Simulation summary

Task: estimate the r2SCAN+rVV10 result for Ca3AsP (R-3).
Answer: magnetic moment 0.00 μB per atom

Q: What does r2SCAN+rVV10 give for SnGeTe2 (No. 11)?
A: The volume is 30.4 Å³ per atom.

Q: What does r2SCAN+rVV10 give for Ca2ScSbO6 (No. 225)?
A: The volume is 12.6 Å³ per atom.

Task: estimate the r²SCAN result for the Sc-Ru-Pt compound Sc2RuPt (No. 225).
Answer: density 9.52 g/cm³, energy above competing phases 15 meV/atom and states at Fermi level 0.23 per eV per atom

Q: What does Boltzmann equation in PET-MAD, on a structure that the potential relaxed and DFT didn't give for the potassium tungsten oxide K2WO4 (No. 227) (temperature: 300)?
A: The share of the lattice thermal conductivity that is tunnelling between modes at 300 K by the Boltzmann equation in a learned potential is 18 %, the share of the heat-carrying phonons' scattering that is by four-phonon collisions at 300 K by the Boltzmann equation in a learned potential is 14 % and the free path beyond which half of the heat is carried at 300 K by the Boltzmann equation in a learned potential is 9.8 nm.

Task: estimate the r²SCAN result for Au4Hg2Pb (R-3m).
Answer: volume 21.8 Å³ per atom

Q: What does Boltzmann equation in PET-MAD, on a structure that the potential relaxed and DFT didn't give for CsGaSBr2 (No. 29) (temperature: 300)?
A: The share of the lattice thermal conductivity that is tunnelling between modes at 300 K by the Boltzmann equation in a learned potential is 29 %, the share of the heat-carrying phonons' scattering that is by four-phonon collisions at 300 K by the Boltzmann equation in a learned potential is 16 % and the free path beyond which half of the heat is carried at 300 K by the Boltzmann equation in a learned potential is 1.9 nm.

Q: What does HSE give for the magnesium tantalum oxide MgTa2O6 (No. 136)?
A: The static dielectric constant is 30.6.
In experiments on it, the static permittivity is 28 (ceramic, 298 K).